r2SCAN meta-GGA predicts that trigonal Cd2ZnS3 [P-3m1, #164] has a mean atomic volume of 19 Å^3/atom.
GGA-PBEsol predicts that ScGaSe2O6F2 [Pm] (remark: doubtful: two programs disagree under PBEsol) has a calculated band gap Eg of 3.1 eV.
PET-MAD-S 1.6+D3(BJ) (machine-learned potential) predicts that rhombohedral RhLuF6 [R-3, #148] has a mean atomic volume of 14 Å^3/atom.
HSE06 hybrid DFT gives orthorhombic MoW2 [Cmcm, #63] a mean atomic volume of 16 Å^3/atom.
GW (G0W0@HSE06) predicts that Ga3Al2AsSb4 [Imm2] has a calculated minimum direct energy gap of 1.231 eV.
GGA-PBEsol predicts that rhombohedral SnBaK2I6 [R3, #146] ([11-20] axis strained uniaxially by -0.8%) has a mean atomic volume of 47 Å^3/atom.
HSE06 hybrid DFT predicts that cubic ZnNaCs2F6 [Fm-3m, #225] (at 4 GPa) (remark: without LO-TO splitting) has a highest-frequency Γ mode without LO–TO splitting of 428 cm⁻¹.
PET-OMat-S (machine-learned potential) gives tetragonal Mn2V [I4/mmm, #139] a mean atomic volume of 12 Å^3/atom.
GGA-PBEsol gives orthorhombic VZrN2 [Pmma, #51] an enthalpy of formation of -1.4 eV per atom.
r2SCAN meta-GGA gives tetragonal LiPdZr4 [P4/mmm, #123] a theoretical density of 6.400 g cm⁻³, a mean NN distance of 2.969 Å, a cell parameter a of 3.297 Å, a lattice constant c of 11.41 Å and a ⟨dNN⟩ (Li site, 12-fold coordination) of 3.124 Å.
r2SCAN meta-GGA predicts that TiNbRu3Ga [Amm2] (+3% uniaxial strain along [001]) (remark: without LO-TO splitting) has a highest-frequency Γ mode without LO–TO splitting of 272 cm⁻¹.
r2SCAN meta-GGA gives orthorhombic CdHgMgS3 [Imm2, #44] an electron band mass of 0.17 mₑ.
PET-MAD-S 1.6 (machine-learned potential) predicts that monoclinic GaAl2Cd3Sb3Te3 [Cm, #8] has a bulk modulus of 43 GPa.
r²SCAN+D3(BJ)-ATM gives trigonal PtHf2S5Se [P3m1, #156] ([1-100] axis strained uniaxially by +2%) an E(ε) − E(0) of 3.982 meV per atom and a tension-positive uniaxial stress of 2.942 GPa.
PET-MAD-S 1.6 (machine-learned potential) gives tetragonal Al2GeTe [I-42d, #122] an enthalpy of formation of -0.3 eV per atom.
rVV10 predicts that rhombohedral Y2MgSe4 [R-3m, #166] has an enthalpy of formation of -1.4 eV per atom.
r²SCAN+D3(BJ) gives Hf2ZrSeTe5 [P3m1] (at 4 GPa) (remark: without LO-TO splitting) a highest-frequency Γ mode without LO–TO splitting of 245 cm⁻¹.
optB88-vdW gives trigonal PtHfS4 [P-3m1, #164] a mean atomic volume of 21 Å^3/atom.
r²SCAN+SOC predicts that K2NaZnF6 [Fm-3m] has an enthalpy of formation of -2.6 eV per atom.
r²SCAN+D3(BJ) predicts that monoclinic HfTeSe [C2/m, #12] (at 6 GPa) has a longest Te bond length in the first coordination shell of 2.836 Å and a relative volume change of -13.01 %.
rev-vdW-DF2 gives triclinic Ge2SSe3 [P-1, #2] a density of states within about 0.4 eV of the Fermi energy of 0.467 states/eV per atom.
GGA-PBEsol gives tetragonal Bi2Mg2RbK [P4mm, #99] a modulus of rigidity (Hill average) of 12.83 GPa, a Hill Young's modulus EH of 31.87 GPa, a C11 of 48.61 GPa, a C12 of 7.20 GPa and a C13 of 11.98 GPa.
HSE06 hybrid DFT predicts that L12 Pd3Ti [Pm-3m, #221] (-1% isotropic strain within the (001) plane) has a density of states within about 0.2 eV of the Fermi energy of 0.292 states/eV per atom, a mean Fermi velocity ⟨vF⟩ of 3.222 10⁵ m/s, an E(ε) − E(0) of 2.724 meV per atom and a mean in-plane stress σ∥ (positive = tensile) of -3.065 GPa.
r²SCAN+D3(BJ) gives orthorhombic ZnSiN2 [Pna2_1, #33] (+0.5% isotropic strain within the (001) plane) an εs of 9.